First-principles data

According to HSE, Cd3 S3 Te1 Zn1 (11-20) [R3m] (slab thickness = 4.1 Å) (remark: doubtful: it includes the strain energy of another functional's geometry) has a γ_surf of 0.68 J/m^2.

At the r²SCAN level, a neutral Ge vacancy (site 2 of 4) in Sn3Ge2 [C2] (30-atom cell) shows an average outward breathing displacement of the defect's nearest neighbours of -0.401 Å and a maximum displacement of a host atom from its unrelaxed position of 0.541 Å.

At the rSCAN level, As2 Ga3 Sb1 (10-10) [P31m] (slab thickness = 18.5 Å) (remark: doubtful: it includes the strain energy of another functional's geometry) shows a γ_surf of 0.51 J/m^2.

At the HSE level, Ag1 K1 Mg1 Se2 [C2/m] shows a calculated width of the largest electronic gap close to EF of 2.689 eV and a calculated gap between the highest occupied and lowest unoccupied levels of 2.689 eV.

According to HSE, Mg2 N2 Zn1 (110) [I4/mmm] (slab thickness = 6.6 Å) has a γ_surf of 0.62 J/m^2.

According to GGA-PBEsol, elpasolite Cs2NaLaBr6 has a ΔEf of -1.98 eV per atom.

At the GGA-PBEsol level, Y6SbTe3S2 [C2/m] (remark: without LO-TO splitting) shows an ω_max(Γ) of 294 cm-1.

At the WC level, Cd4 Mg1 O8 Zn3 [P1] (remark: doubtful: it includes the strain energy of another functional's geometry) shows a ΔEf of -1.35 eV per atom.

According to SevenNet-l3i5 (machine-learned potential), Ag4 Ba4 Co1 O4 Se4 Zn1 [Cmmm] has a volume per atom of 20.5 Å3/atom.

According to GGA-PBEsol, Nd2 O2 S1 (10-11) [P-3m1] (slab thickness = 6.0 Å) has a maximum local spin moment of 2.850 μB.

At the SG4 level, Hg substituting for In in MgPt2In [P4/mmm] (1 in 8) shows an electronic density of states near the Fermi level (within about 0.4 eV) of 0.258 states/eV per atom.

According to TM, an indium dopant on a gallium site in Al5 Ba4 Ga1 Sr1 [P-6m2] (on 1 of 4 sublattice sites) has an electronic density of states near the Fermi level (within about 0.4 eV) of 0.658 states/eV per atom.